Formula; Space group; System; Method; Remark; Result
hexagonal NbMoS4; P-6m2, hexagonal; -; r2SCAN; -; density of states within about 0.2 eV of the Fermi energy 0.418 states/eV per atom
hexagonal NiIn2SnO6; P-6m2, hexagonal; (0001) plane strained biaxially by +1.2%; vdW-DF2; -; density of states within about 0.2 eV of the Fermi energy 0.143 states/eV per atom
tetragonal ZnSnS2; P4mm, tetragonal; -; PBEsol; doubtful; density of states within about 0.2 eV of the Fermi energy 0.188 states/eV per atom
CoPt3GeSi3; Pm; +2% biaxial strain in the (010) plane, other dimensions held; vdW-DF-cx; -; "density of states within about 0.2 eV of the Fermi energy 0.306 states/eV per atom; strain energy 13.77 meV/atom; average in-plane stress (σxx + σyy)/2 (tensile > 0) 7.288 GPa"
RuFeCSe; -; two-dimensional structure, in the RuFeCTe lattice; PBEsol; -; "density of states within about 0.2 eV of the Fermi energy 0.882 states/eV per atom; spin polarization near EF -45.45 %; largest on-site spin moment 1.384 μB"
Bi2Se3; Immm; -; revPBE+D3(BJ); doubtful; density of states within about 0.2 eV of the Fermi energy 0.560 states/eV per atom
rhombohedral MnPdTi2O6; R3, rhombohedral; in the MnNiTi2O6 lattice; PBEsol; -; "density of states within about 0.2 eV of the Fermi energy 0.322 states/eV per atom; spin polarization near EF 97.92 %; largest on-site spin moment 3.761 μB"
hexagonal PtSeTe; P-6m2, hexagonal; -; rev-vdW-DF2; -; density of states within about 0.2 eV of the Fermi energy 0.541 states/eV per atom
ZrC; P63mc; -; LDA; doubtful; density of states within about 0.2 eV of the Fermi energy 0.074 states/eV per atom
orthorhombic BaCoOSe; Cmcm, orthorhombic; +2.4% biaxial (001) strain at constant perpendicular cell length; PBEsol; -; "density of states within about 0.2 eV of the Fermi energy 0.564 states/eV per atom; spin polarization near EF -69.72 %; largest on-site spin moment 2.287 μB; strain energy 9.885 meV/atom; average in-plane stress (σxx + σyy)/2 (tensile > 0) 3.242 GPa"
trigonal SnSeTe; P3m1, trigonal; -; PBE+D3(BJ); doubtful; density of states within about 0.2 eV of the Fermi energy 0.476 states/eV per atom
Ti2SiGe; Pmmm; at 15 GPa; r2SCAN; -; density of states within about 0.2 eV of the Fermi energy 0.489 states/eV per atom
monoclinic Pd2MnNiO4; C2/m, monoclinic; in the Pd2CoNiO4 lattice; PBEsol; -; "density of states within about 0.2 eV of the Fermi energy 0.538 states/eV per atom; spin polarization near EF -9.86 %; largest on-site spin moment 2.661 μB"
cubic CoAl; P213, cubic; +1% axial strain in the [001] direction; PBE; -; "density of states within about 0.2 eV of the Fermi energy 0.758 states/eV per atom; strain energy 0.931 meV/atom; uniaxial stress (+ tensile, − compressive) 2.431 GPa"
ω-Mo; -; -; PBE; -; "density of states within about 0.2 eV of the Fermi energy 1.280 states/eV per atom; average Fermi velocity 4.287 10⁵ m/s"
TaMoSe4; -; sheet, -3% uniaxial strain in its plane, at right angles to a shortest lattice vector; rev-vdW-DF2; -; density of states within about 0.2 eV of the Fermi energy 0.642 states/eV per atom
monoclinic CuS; C2/c, monoclinic; -; PBEsol; -; "density of states within about 0.2 eV of the Fermi energy 0.371 states/eV per atom; relative total energy (P42/mmc phase taken as zero) -18.48 meV/atom"
monoclinic PdCu5; C2/m, monoclinic; +1.6% biaxial (010) strain at constant perpendicular cell length; PBEsol; -; density of states within about 0.2 eV of the Fermi energy 0.324 states/eV per atom
TaN; P63/mmc; -1% biaxial strain in the (11-20) plane; r2SCAN; -; "density of states within about 0.2 eV of the Fermi energy 0.143 states/eV per atom; strain energy 5.010 meV/atom; average in-plane stress (σxx + σyy)/2 (tensile > 0) -7.334 GPa"
AuCu3-type YSn3; Pm-3m, cubic; in the YPb3 lattice; LDA (VWN); doubtful; "density of states within about 0.2 eV of the Fermi energy 0.528 states/eV per atom; average Fermi velocity 6.589 10⁵ m/s"
tetragonal Fe3PdPtNi; P4mm, tetragonal; in the Fe3CoPtNi lattice; PBEsol; -; "density of states within about 0.2 eV of the Fermi energy 1.049 states/eV per atom; spin polarization near EF -69.88 %; largest on-site spin moment 2.902 μB"
tetragonal TiRh; P4/mmm, tetragonal; (001) plane strained biaxially by +3.6%; rSCAN; -; "density of states within about 0.2 eV of the Fermi energy 1.253 states/eV per atom; average Fermi velocity 3.645 10⁵ m/s"
L12 La3In; -; (110) plane strained biaxially by -1%; r2SCAN; -; "density of states within about 0.2 eV of the Fermi energy 1.358 states/eV per atom; strain energy 1.385 meV/atom; average in-plane stress (σxx + σyy)/2 (tensile > 0) -0.747 GPa"
hexagonal AgSn; P-6m2, hexagonal; -; PBE; -; "density of states within about 0.2 eV of the Fermi energy 0.340 states/eV per atom; average Fermi velocity 11.86 10⁵ m/s"